formula	symmetry	theory	remark	highest optical phonon frequency at Γ [cm^-1]
calcium lanthanum cobalt germanide (CaLaCo₄Ge₄)	P4/mmm	GGA-PBEsol	without LO-TO splitting	299